Computed values

- hexagonal lanthanum oxide, yttrium-oxygen pair (Y_La–O_i), charge -1, spin 1/2, about Cs symmetry, nucleus: La with 7 O at 2.35 to 2.73 Å, 3.93 Å from the atom with the most spin: DD-PBE0 on HSE06 geometries (remark: this charge is never the stable one) spin density integrated over the atom's Voronoi cell 0.009 electrons
- amorphous InGaZnO_x (In/Ga/Zn molar ratio 1/3/2), O atom (bonded to 1 Ga and 3 Zn; 3.10 Å from the defect) at an O vacancy (charge 0; the missing O was bonded to 2 In and 2 Zn; nearest metals Zn at 1.4 Å, In at 1.8 Å, Zn at 2.3 Å, In at 3.1 Å and Zn at 3.2 Å): LAK on r2SCAN geometries (remark: such values missed their lab check; a learned potential made the glass; the sign means little, as η is near 1) ¹⁷O C_Q 2.05 MHz
- Si on C's site near the interface of nitrided SiO2 on the polar faces of 4H-SiC, 0.7 Å into the 4H-SiC from interface 1, the Si face, (0001), of 4H-SiC against nitrided SiO2, at a site bonded to 4 Si: HSE06 (remark: one site in one model; one charge is only metastable; includes a wider rearrangement of the stack; its rebonding leaves an atom further out short of a bond; this method missed its lab check) thermodynamic transition level ε(+3/+2) relative to the 4H-SiC valence band maximum -0.64 eV, depth of the +3/+2 charge transition level below the conduction band edge of 4H-SiC 3.78 eV, (+3/+2) charge transition level above the VBM of amorphous SiO2 1.91 eV, depth of the (+3/+2) defect level below the conduction band edge of amorphous SiO2 5.56 eV
- decomposition of chemisorbed or physisorbed CH2CHCH2 to surface-bound CH2CHCH and H on Co/Si-terminated CoSi2(110): r2SCAN+rVV10//rev-vdW-DF2 (remark: the same calculation in rev-vdW-DF2 missed its lab check) activation barrier relative to the adsorbed reactant 0.62 eV
- α-Al2O3 (surface orientation (0001), no adsorbates), ordered monolayer of the phosphonic acid C11H26NO3P (R-PO(OH)2 → RPO3H* + H*, R = 11-aminoundecyl, H* on a surface anion), 3.41 molecules per nm², 2 per cell: r2SCAN+rVV10 on rev-vdW-DF2 geometries (remark: this kind of calculation missed its lab check; such changes were mostly too negative; protons moved, so the layer isn't quite the equation's product; includes a rearrangement of the surface) coating-induced vacuum level shift without band bending -0.43 eV
- bare wurtzite ZnO(10-10), surface O atom (bonded to 3 Zn, and to Zr of the adsorbate; 0.1 Å below the adsorbate-free surface's top heavy atom) beside the adsorbed product of the step Zr(NMe2)4 → Zr(NMe2)3* + NMe2*, coverage 0.75 per nm²: HSE06 ΔSCF on r2SCAN+rVV10 geometries (remark: its lab check passed, but had no case like this; the product may have lower forms) O 1s binding energy (referenced to the vacuum level of the adsorbate-free surface, calibrated to one measured line) 535.41 eV, EB(O 1s) − EB(substrate O 1s) 0.03 eV
- reaction Ni(acac)2(g) + 2 BH3(g) → Ni(s) + 2 BH2OC(CH3)(CHC(CH3)(O))(g) + H2(g), acac: acetylacetonate: rev-vdW-DF2 (remark: this method missed its lab check, putting depositions too far uphill) ΔEel for the reaction -4.04 eV, Gibbs reaction energy at 200 °C, all gases at 1 bar each -3.88 eV, Gibbs reaction energy at 300 °C, all gases at 1 bar each -3.85 eV, Gibbs reaction energy at 400 °C, all gases at 1 bar each -3.83 eV
- gallium nitride, aluminum-lithium pair (Al_Ga–Li_Ga), charge 0, spin 1, about C1 symmetry, nucleus: Ga with 4 N at 1.93 to 1.95 Å, 1.95 Å from the atom with the most spin, the higher in isotropic coupling's size of 2 such: r2SCAN on HSE06 geometries (remark: the isotropic part lacks core polarization; in a test radical the isotropic part was over 25% off the all-electron value) A_iso(⁶⁹Ga) -50.9 MHz, axial hyperfine coupling constant b of ⁶⁹Ga (with A∥ = a + 2b) 0.82 MHz
- bixbyite In2O3 (space group Ia-3), N on O's site next to Zn on In's site, in its lowest form at each charge: r2SCAN (remark: not checked against measurements) relaxation volume in charge state +2 with the Fermi level at the valence band maximum 4.8 Å3, relaxation volume for q = +2, EF at the CBM 15.6 Å3
- gaseous ReO2(OH), name: hydroxodioxorhenium: binary-encounter-Bethe (BEB) theory on G0W0 levels//ωB97X-D3(BJ) (remark: not checked against measurements) total electron impact ionisation cross-section at 70 eV 9.66 Å², total electron impact ionisation cross-section at 100 eV 9.79 Å², total electron impact ionisation cross-section at 200 eV 8.32 Å², total electron impact ionisation cross-section at 500 eV 5.18 Å², total electron impact ionisation cross-section at 1000 eV 3.21 Å²
- the gas-phase dissociative electron attachment e⁻ + BCl2(NC4H8) → BCl2 + NC4H8⁻, ligand: pyrrolidino: ωB97M-V//ωB97X-D3(BJ) (remark: not checked against measurements) thermochemical threshold at 0 K 4.97 eV
- cubic molybdenum (space group Im-3m), cleavage along a (100) plane doped with Se at Mo sites, 2.52 Se per nm² or 1 per 4 primitive cells of the plane, neutral cell, cut between atomic planes 1.58 Å apart: r2SCAN (remark: r2SCAN probably overstates the clean faces' magnetism) energy per unit area to pull the two half-crystals rigidly apart by 0.25 Å 0.417 J m⁻², energy per unit area to pull the two half-crystals rigidly apart by 0.45 Å 1.052 J m⁻², energy per unit area to pull the two half-crystals rigidly apart by 0.58 Å 1.509 J m⁻², energy per unit area to pull the two half-crystals rigidly apart by 0.65 Å 1.757 J m⁻², energy per unit area to pull the two half-crystals rigidly apart by 0.9 Å 2.603 J m⁻², energy per unit area to pull the two half-crystals rigidly apart by 1.4 Å 3.970 J m⁻²